W3Pd2 in I4/mmm
functional: LDA
remark: doubtful: it includes the strain energy of another functional's geometry
E_form: 0.08 eV/atom

Cu3Au-type TiPt3, +1% uniaxial deformation along [001]
functional: HSE06
calculated energy gap: 0.00 eV